Computed values

| formula | symmetry | functional | B0 [GPa] |
|---|---|---|---|
| S4Te2W3 | #8 | rVV10 | 52 |